Simulation summary

Pb3Sn2S2Se3 (space group R3m), (11-20) facet, 8.4 Å film / DFT (r2SCAN) (remark: doubtful: the cells may differ in a second way, such as a distortion that only some of them made, so their differences needn't come from the stated change) / ionisation energy 4.56 eV
Te2As2Se (space group R-3m), 2D sheet, 1 layer / HSE06+D3 / ionisation energy 5.11 eV
SrAs (space group P-6m2), (11-20) facet, 14.4 Å film / hybrid DFT (HSE06) (remark: doubtful: this k-mesh is coarse for a metal) / ionisation energy 2.70 eV
ZrSn2Se6 (space group P-31m), sheet, 2 layers / SOGGA / ionisation energy 5.99 eV
CsGaBiH (space group P3m1), (11-20) facet, 9.1 Å film / hybrid DFT (HSE06) / ionisation energy 4.03 eV
silver nitrate (space group P21212), (001) facet, 15.3 Å film / DFT (PBEsol) / ionisation energy 6.33 eV
AuGaSe2 (space group I-42m), (101) surface, 10.3 Å film / HISS / ionisation energy 6.83 eV
iron(II) fluoride (space group Pbcn), (001) facet, 9.8 Å film / DFT (PBEsol) (remark: not the ground state) / ionisation energy 5.10 eV
MgCdS2 (space group Pmmn), (010) facet, 15.9 Å film / DFT (r2SCAN) / ionisation energy 5.53 eV
ScPdP (space group Pnma), (001) surface, 3.7 Å film / DFT (r2SCAN) / ionisation energy 3.95 eV
NiSiSe (space group Pca21), (100) surface, 8.5 Å film / r2SCAN+rVV10 / ionisation energy 4.84 eV
aluminum antimonide (space group P42/mnm), (100) facet, 11.2 Å film / hybrid DFT (HSE06) / ionisation energy 5.37 eV; vs measured: AlSb (phase not stated): ionisation energy = 5.22 eV (photothreshold)